Simulation summary

formula; system; functional; remark; min. recoil energy required for ejection [eV]; threshold recoil energy as a multiple of the removal energy without relaxation
rearranged form of bare β-Ga2O3(010); recoil ejection of O from the surface, T = 0 K, cell area A = 1.37 nm², outward recoil ⊥ surface, outermost O bound to 2 substrate Ga atoms; r2SCAN molecular dynamics; not checked against measurements; 8.06; 1.27